{"formula": "rhombohedral NbSeI", "sg": "R3m", "xc": "r²SCAN+rVV10", "energy separation between the spin-up and spin-down valence band maxima [eV]": 0.22, "width of the fully spin-polarized energy window above the CBM [eV]": 0.16}
{"formula": "rhombohedral OsRb6F12", "sg": "R-3", "xc": "r2SCAN meta-GGA", "energy separation between the spin-up and spin-down valence band maxima [eV]": 0.23, "width of the fully spin-polarized energy window above the CBM [eV]": 4.71}
{"formula": "monoclinic Co2Na7O6", "sg": "Cc", "xc": "r²SCAN+U", "energy separation between the spin-up and spin-down valence band maxima [eV]": 0.13, "width of the fully spin-polarized energy window above the CBM [eV]": 0.69}
{"formula": "NaPuWO4(SeO4)", "sg": "I-4", "xc": "r²SCAN+U", "energy separation between the spin-up and spin-down valence band maxima [eV]": 2.59, "width of the fully spin-polarized energy window above the CBM [eV]": 0.68}
{"formula": "C8H8Cl2CoN4S2", "sg": "C2/c", "xc": "r²SCAN+rVV10", "energy separation between the spin-up and spin-down valence band maxima [eV]": 0.37, "width of the fully spin-polarized energy window above the CBM [eV]": 0.27}
{"formula": "Ce8VS17", "sg": "C2/m", "xc": "r2SCAN meta-GGA", "energy separation between the spin-up and spin-down valence band maxima [eV]": 0.32, "width of the fully spin-polarized energy window above the CBM [eV]": 0.23}
{"formula": "RbTi2Br6", "sg": "C2/m", "xc": "r²SCAN+U+rVV10", "energy separation between the spin-up and spin-down valence band maxima [eV]": 2.07, "width of the fully spin-polarized energy window above the CBM [eV]": 1.69}
{"formula": "rhombohedral V2Li3Na3F12", "sg": "R-3c", "xc": "r²SCAN+U", "energy separation between the spin-up and spin-down valence band maxima [eV]": 3.53, "width of the fully spin-polarized energy window above the CBM [eV]": 1.24}
{"formula": "triclinic Ni15O28", "sg": "P1", "xc": "r²SCAN+U", "energy separation between the spin-up and spin-down valence band maxima [eV]": 0.47, "width of the fully spin-polarized energy window above the CBM [eV]": 0.06}
{"formula": "ErCu3O8Se2Cl francisite", "xc": "r²SCAN+U", "energy separation between the spin-up and spin-down valence band maxima [eV]": 0.17, "width of the fully spin-polarized energy window above the CBM [eV]": 1.36}
{"formula": "Rb3K3PuBr8", "sg": "R-3m", "xc": "r²SCAN+U", "energy separation between the spin-up and spin-down valence band maxima [eV]": 4.49, "width of the fully spin-polarized energy window above the CBM [eV]": 0.10}
{"formula": "monoclinic ytterbium tantalate", "sg": "C2/c", "xc": "r2SCAN meta-GGA", "energy separation between the spin-up and spin-down valence band maxima [eV]": 0.28, "width of the fully spin-polarized energy window above the CBM [eV]": 3.43}